DFT results

r²SCAN+rVV10 predicts that the reaction Sr-O + H2O → Sr-OH + H-O of one molecule with one Sr-O bond in a-SrTiO₃ (at one 2.59 Å bond picked as typical, with the attacked Sr bonded to 7 O, and the leaving O to 1 Ti and 3 Sr at angles of 106°, 110° and 118° to the bond, with the molecule beside it, before it reacts) (remark: a learned potential made the glass; other bonds change too) has a Sr···O separation of the attacked centre and the leaving atom of 2.57 Å, a d(Sr–O) between the attacked atom and the O from the molecule of 2.95 Å, a distance between the attacking molecule's oxygen and the transferring hydrogen of 0.99 Å and a distance d(O–H) between the leaving and transferred atoms of 4.37 Å. transition-state theory on r²SCAN+rVV10 gives the reaction [C5H14NSi]* + HfCp2Me2 → Me* + [C5H14NSi]Hf(C5H5)2Me* (HfCp2Me2 = bis(cyclopentadienyl)dimethylhafnium) at a full inhibitor layer of (dimethylamino)trimethylsilane (bound by SiMe3(NMe2) → SiC5H14N* + ½ H2; 2.0 per nm²) on W (110), bare (1.48 nm² cell, gas at 10 Pa) (remark: not checked against measurements; from a constrained structure, not a true saddle; other bonds change too; the product can fall back, so it assumes a further step that takes 1 s; with estimated vibrations) a log10 of net reaction events per site per second at 150 °C, disregarding competing reactions of -17.8, a log10 of net reaction events per site per second at 250 °C, disregarding competing reactions of -15.2 and a log10 of net reaction events per site per second at 350 °C, disregarding competing reactions of -14.8. rev-vdW-DF2 gives the reaction ring-C6* → chain-C6* on Ir(111) (chain-C6: a chain of bare carbon atoms, ring-C6: a ring of bare carbon atoms) a length of the breaking C-C bond at the TS of 2.31 Å, a magnitude of the imaginary vibrational wavenumber at the saddle point, slab kept rigid of 456 cm^-1, a q_ads(TS), net Bader charge of -1.12 e and a zero-point energy correction to the forward activation energy of -0.10 eV. PBEsol gives the Σ5 (740)/(810)[001] asymmetric tilt grain boundary in diamond-cubic Si (remark: not checked against measurements) a GB energy of 0.345 J m⁻². r²SCAN gives a Ga atom (bonded to 4 O at 1.83 to 1.97 Å) in a-In–Ga–Zn–O with cation ratio In:Ga:Zn = 1:1:2 (defect-free, quenched sample 5) (remark: such values missed their lab check; a learned potential made the glass) a NQCC C_Q for Ga-71 of 14.8 MHz and an asymmetry parameter η of the electric field gradient tensor of 0.83. PBE0-D3(BJ)//ωB97X-D3(BJ) gives the gas-phase ion-pair formation e⁻ + Mo(C2H4)(CO)2 → Mo(C2H4)(CO)⁻ + CO⁺ + e⁻ (remark: not checked against measurements; a ground state's spin is unsure) a thermodynamic threshold energy at 0 K of 15.41 eV. LAK + Boltzmann transport with a constant mean free path predicts that A15 Zr₃Au (r2SCAN structure) (remark: the same calculation in r2SCAN missed its lab check; the mean Hall coefficient's sign depends on the scattering that is assumed) has a Hall carrier density at 295 K from the absolute value of the average Hall coefficient of 20.5 ×10²² cm⁻³ and a Hall mobility at 295 K normalized to a 1 nm mean free path of 0.207 cm2/V·s. r²SCAN+rVV10 gives sphalerite-type AlN with Nd occupying 8.33% of the cation sublattice (stress-free, one quasi-random Al44Nd4N48 cell) an average Bader charge of Al of 2.49 e, an average Bader charge of Nd of 1.82 e and an average Bader charge of N of -2.43 e. B3LYP-D4/C-PCM predicts that the aqueous cleavage of the Si-O bond of Si(OSi(OH)3)2F-OSi(OH)3 (a cluster model of SiO2) by water (helped by H3PO4) (3 further explicit waters, etchant at 1 mol/L, associative path) (remark: this method missed its lab check) has a rise in G at 25 °C evaluated between the same two points as the ωB97M-V barrier of 44.0 kJ mol⁻¹. transition-state theory on PBE0-D3(BJ) predicts that the gas-phase reaction PH3 + H2O → PH2(OH) + H2 (remark: not checked against measurements; the barrier from the reactants' complex may be much higher) has a log10(k_obs/s⁻¹) under pseudo-first-order conditions, 100 Pa co-reactant, 200 °C of -25.8, a log10(k_obs/s⁻¹) under pseudo-first-order conditions, 100 Pa co-reactant, 300 °C of -20.7 and a log10(k_obs/s⁻¹) under pseudo-first-order conditions, 100 Pa co-reactant, 400 °C of -17.1. LAK on r²SCAN geometries gives an O atom (bonded to 3 In and 1 Ga; to 2 In and 1 Ga without the defect; 2.65 Å from the defect) at an O vacancy (charge 0; the missing O was bonded to 2 In and 2 Ga; nearest metals Ga at 1.7 Å, In at 1.8 Å, In at 2.4 Å, Ga at 2.5 Å and In at 3.3 Å) in low-density a-InGaZnO₄ (ρ = 5.53 g/cm³) (remark: such values missed their lab check; a learned potential made the glass) a ¹⁷O NMR quadrupolar coupling parameter C_Q of 2.51 MHz. transition-state theory on HSE06-D3(BJ)//r²SCAN+rVV10 gives H2 adsorbed on a full inhibitor layer of CF3COOH (bound by CF3COOH + NH2* → C2O2F3* + NH3; 3.4 per nm²) on amorphous Si3N4 with 4.3 NH2 and 4.3 NH per nm² (1.16 nm² cell, gas at 10 Pa) (remark: r2SCAN+rVV10 missed its lab check on layers' densities and losses; one patch of a glass that a learned potential made; the slab has a lower form) a log10 of the equilibrium fractional coverage of the molecular (non-dissociated) precursor state at 250 °C, ignoring its reactions of -7.1. ωB97X-D3(BJ) gives the gas-phase reaction HfCp2Cl2 + SiH3OH → Hf(OSiH3)Cp2Cl + HCl (second reactant: a molecular model of a lone silanol, in its smallest model; surface modeled: silica) a Hf-O bond length in the first product (bond formed by the reaction) of 1.97 Å, a Mayer bond order between the newly bonded Hf and O atoms in the first product of 0.96, a q_Hf (Hirshfeld, product 1) of 0.58 e, a d(H–Cl) of the new bond in the second product of 1.28 Å and a Mayer bond order (MBO) of the newly formed H–Cl bond in the second product of 0.99. HSE06 gives interstitial Fe in alpha-Al2O3 [R-3c] (charge -1, spin 1/2, about C1 symmetry, nucleus: Al with 4 O at 1.78 to 2.20 Å and 1 Fe at 2.14 Å, 2.14 Å from the atom with the most spin) (remark: this charge is never the stable one; the isotropic part lacks core polarization) an isotropic component of the aluminum-27 hyperfine interaction of -301 MHz and a b(²⁷Al) = (A∥ − A_iso)/2 of -6.69 MHz. rev-vdW-DF2 predicts that an ordered monolayer of the thiol C8H18S (R-SH → RS* + ½ H2, R = octyl) on bare Cu(111) (3.64 molecules per nm², 1 per cell) (remark: this kind of calculation missed its lab check; without the metal adatoms that real thiolates bind) has an adlayer thickness from the outermost atom of the uncoated surface to that of the adsorbates, disregarding hydrogen of 8.2 Å. ωB97M-V//ωB97X-D3(BJ) predicts that dissociative electron ionisation of an isolated FeCl₂(CO) molecule giving neutral FeCl(CO), Cl⁺ and 2 outgoing electrons (remark: not checked against measurements) has a thermodynamic threshold energy at 0 K of 16.72 eV. r²SCAN-D4//ωB97X-D3(BJ) gives the gas-phase fragmentation of (CF₃)₂C=CH₂ into CF₃C(CF₂)CH₂ and atomic fluorine (parent molecule: hexafluoroisobutene) (remark: not checked against measurements) a 0 K bond dissociation energy of 4.61 eV. r²SCAN+rVV10 gives the reaction Si-H* + HfCl4 → Si-Cl* + HfHCl3 on α-cristobalite SiO2(101) with 4.9 Si-H per nm² (1.63 nm² cell) (remark: not checked against measurements) a ΔE, separated reactants → adsorbed products of 0.54 eV, a ΔEr for non-interacting reactants going to non-interacting products of 1.07 eV and a desorption energy of the gaseous by-product of 0.53 eV. ωB97M-V//PBE0-D3(BJ) predicts that the gas-phase reaction GeH3(vinyl) → GeH3 + vinyl (remark: not checked against measurements) has a bond dissociation energy at 298 K (as an enthalpy) of 354.3 kJ mol⁻¹, a G(products) − G(reactants) at 298 K and 1 bar of 305 kJ mol⁻¹, a G(products) − G(reactants) at 500 K and 1 bar of 272 kJ mol⁻¹ and a G(products) − G(reactants) at 700 K and 1 bar of 239 kJ mol⁻¹. PBE0-D3(BJ)//ωB97X-D3(BJ) predicts that the gas-phase dissociative ionization e⁻ + Mo(NtBu)H → Mo(NtBu)⁺ + H + 2 e⁻ (remark: not checked against measurements) has a thermodynamic threshold energy at 0 K of 8.83 eV. PBE0-D3(BJ) predicts that the gas-phase reaction RuCp2 → Ru(cyclo[CCHCHCHCH])Cp + H (remark: not checked against measurements) has a heat of reaction, ΔH, at 298 K of 468.1 kJ mol⁻¹ and an entropy of reaction at 298 K and 1 bar of 145 J/(mol K). r²SCAN+rVV10 predicts that the reaction Si-O + H2O → Si-OH + H-O of one molecule with one Si-O bond in organosilicate glass (SiCOH) with one methyl group to three Si (modelled as Si30C10O55H30) (at one 1.6 Å bond picked as typical, with the attacked Si bonded to 4 O, and the leaving O to 2 Si at an angle of 145° to the bond, with the molecule beside it, before it reacts) (remark: the glass is a bond-switching model) has a net Bader charge of the silicon atom under attack of 3.27 e, a QTAIM charge of the leaving O atom of -1.63 e, a Bader effective charge of the O atom originating from the molecule of -1.25 e and a Bader charge q(H) of the transferred atom of 0.63 e. r²SCAN-D4//ωB97X-D3(BJ) gives the gas-phase dissociative ionization e⁻ + SiH3(StBu) → SiH3 + StBu⁺ (rearranged) + 2 e⁻ (remark: not checked against measurements) a thermodynamic threshold energy at 0 K of 9.66 eV. HSE06 on r²SCAN geometries gives borosilicate glass with four B for every 15 Si, containing one interstitial In atom (charge 0, mean over cells' lowest sites) (remark: not checked against measurements; the glass is a bond-switching model) a solution energy (atomic In reference) of -0.08 eV. PBEsol predicts that polar orthorhombic ZrO₂ whose cation sites are 6.25% Y and 3.12% Ce, with 1.56% of the O sites vacant to compensate (stress-free, one quasi-random Zr29Y2CeO63 cell, uniform polarization reversal with oxygen crossing the cation planes, through Pbcm) (remark: not checked against measurements) has a polarisation switching barrier of 136.4 meV per formula unit, an energy of the switched state relative to the initial state, with the dopant sites unchanged of 12.6 meV per formula unit and a c-axis spontaneous polarization, half the polarization change on switching of 68.3 μC/cm². HSE06 on r²SCAN geometries gives an H atom (neighbours Zn at 1.86 Å (which has 4 O), Ga at 1.94 Å (4 O), Ga at 2.19 Å (4 O); nearest O at 2.13 and 2.16 Å) with the most spin in its sphere at interstitial H (charge 0; as H on metal; nearest metals Zn at 1.9 Å, Ga at 1.9 Å, Ga at 2.2 Å, Ga at 2.9 Å and Zn at 2.9 Å) in Ga-Zn-O in the amorphous phase (Ga:Zn at. ratio 5:1) (remark: a learned potential made the glass; this form is never the stable one in HSE06) an isotropic hyperfine coupling a_iso(¹H) of 1108 MHz, a ¹H HFCC (smallest-magnitude principal component) of 1102 MHz, a ¹H hyperfine interaction along the principal axis of second-strongest coupling of 1106 MHz and a ¹H HFCC (largest-magnitude principal component) of 1115 MHz. PBEsol (partly with r²SCAN force constants) + T-matrix and Boltzmann transport gives In on Si's site in 3C-SiC [F-43m] (charge -1, no free-carrier scattering, 1e20 defects/cm³, 300 K, relaxation-time approximation) (remark: the same calculation in r2SCAN missed its lab check on dopants that give free carriers; the defect's scattering is probably a little low; may not be converged in the phonon mesh; from a small supercell, whose images affect the defect strongly) an upper cutoff frequency for 50% of the cumulative phonon thermal conductivity of 3.0 THz and a phonon mean free path at 50% cumulative thermal conductivity of 290 nm. r²SCAN predicts that an O atom (bonded to 3 In and 1 Zn; 3.90 Å from the defect) at an O vacancy holding two H (charge 0; as two H on metals; the missing O was bonded to 4 In; nearest metals In at 2.1 Å, In at 2.2 Å, In at 2.7 Å, In at 3.0 Å and In at 3.5 Å) in In-Zn-O in the amorphous phase (In:Zn at. ratio 2:1) (remark: not checked against measurements; a learned potential made the glass; the structure isn't a minimum in HSE06; with the core hole its sign may differ) has an O 1s BE shift (initial state only) vs. mean O BE of the defect-free film of -0.29 eV and an O 1s BE shift (initial state only, same atom, defective minus pristine) of -0.32 eV. ωB97M-V//ωB97X-D3(BJ) predicts that the gas-phase silylation reaction MoO₂F₂ + SiH₄ → MoO₂(SiH₃)F + HF (remark: not checked against measurements) has a ΔH‡(298 K) relative to separated reactants on the singlet surface of 168.7 kJ mol⁻¹. ωB97M-V//ωB97X-D3(BJ) gives the gas-phase dissociative electron attachment e⁻ + ZnH(NEtMe) → ZnH⁻ + NEtMe (remark: not checked against measurements) a thermodynamic threshold energy at 0 K of 2.16 eV. PBEsol ΔSCF on r²SCAN+rVV10 geometries predicts that an F atom (bonded to B) of intact adsorbed BF3 on bare, unpassivated (100) TiN (coverage 0.86 per nm²) (remark: its lab check passed, but had no case like this) has a F 1s core-level binding energy (CLBE, Fermi-level reference, aligned to one measured peak) of 686.80 eV. transition-state theory with Eckart tunneling on PW6B95-D3(BJ)//ωB97X-D3(BJ) gives the gas-phase reaction MoO2Br2 + cyclo[CH2SiH2CH2SiH2] → MoO2(CH2SiH2CH2SiH2Br)Br (second reactant: a molecular model of a carbosilane ring of two Si; surface modeled: a low-k organosilicate) (remark: not checked against measurements) a decadic logarithm of the reaction rate constant in cm³ per molecule per second at 100 °C in the high-pressure limit of -31.4, a decadic logarithm of the reaction rate constant in cm³ per molecule per second at 200 °C in the high-pressure limit of -28.0, a decadic logarithm of the reaction rate constant in cm³ per molecule per second at 300 °C in the high-pressure limit of -25.8 and a decadic logarithm of the reaction rate constant in cm³ per molecule per second at 400 °C in the high-pressure limit of -24.2.